Calculated properties

Formula  Symmetry  System  Method  Result
Al2CaTe4  P4/nbm  -  SevenNet-l3i5 (machine-learned potential)  formation energy -0.8 eV/atom
Al5N4As  Imm2  -  PBEsol  bulk modulus 128 GPa
ZnMnSr2O2Se2  Cm  -  r2SCANh  volume 21 Å³/atom
Li2TiHf  P4mm  -  PBEsol+DMFT  largest lasting moment of a d shell in the paramagnet 0.126 μB; largest instantaneous moment of a d shell 1.668 μB; mass enhancement of the quasiparticles 1.076
PbAg2SrCl6  R-3  external pressure of 4.5 GPa  GW (G0W0 from PBE)  theoretical band gap 4.6 eV
GaIn2NaBr4  P2/m  -  Hartree-Fock  theoretical smallest direct gap 6.590 eV
Hf2Ru  P4/mmm  -  r2SCAN  phonon-limited resistivity at 300 K 32 μΩ cm
AgScS2  P-4m2  -  HSE06  theoretical smallest direct gap 3.457 eV; hole mass (harmonic mean over directions) 1.086 m_e
magnesium orthogermanate  Imma  +2% uniaxial deformation along [001], cell otherwise fixed  r2SCAN+D3(BJ)  energy relative to the unstrained cell 3.055 meV/atom; uniaxial stress, positive in tension 4.713 GPa
InWTi2  P4/mmm  uniaxial strain ∥ [110]: +1%  HSE06  density of states within about 0.2 eV of the Fermi level 0.425 states/eV per atom; mean Fermi velocity 4.615 10⁵ m/s; energy relative to the unstrained cell 1.212 meV/atom; uniaxial stress, positive in tension 2.171 GPa
rutile MoO2  P42/mnm  -  r2SCAN+SOC  density of states within about 0.2 eV of the Fermi level 0.204 states/eV per atom; largest spin moment on one atom 1.855 μB; largest orbital moment on one atom, in size 0.062 μB
HgZnSi2Bi4  I-4  -  PBEsol  density of states within about 0.2 eV of the Fermi level 0.089 states/eV per atom; shear modulus (Hill average) 17.00 GPa; Young's modulus (Hill average) 45.17 GPa; elastic constant C11 59.33 GPa; elastic constant C12 36.49 GPa; elastic constant C13 36.65 GPa
CrBi2CuO6  C2/m  -  HISS  volume 12 Å³/atom
Ga5P2As2Sb  I-4m2  -  PBEsol  transverse speed of sound in a polycrystal 2.935 km/s; elastic Debye temperature 342.6 K
aluminum vanadate  F-43m  (001) plane strained biaxially by +2%, remaining dimensions unchanged  HSE06  theoretical smallest direct gap 5.134 eV; energy relative to the unstrained cell 11.17 meV/atom; mean in-plane stress, positive in tension 4.152 GPa
Zn5S4Se  Imm2  -  PBEsol  lowest optical phonon at the zone centre (negative if imaginary) 60.33 cm⁻¹; mean electronic relative permittivity 6.351; mean lattice thermal conductivity at 300 K 19.64 W/(m K); mean lattice thermal conductivity at 300 K with a single isotope of each element 20.76 W/(m K); long-wavelength refractive index (mean over directions) 2.520